First-principles data

PBEsol predicts that AlCo (space group #198) (fixed PtAl cell) has an electronic density of states near the Fermi level (within about 0.2 eV) of 1.131 states/eV per atom, a spin polarization near the Fermi level of -42.38 % and a largest atomic spin magnetic moment of 0.832 μB.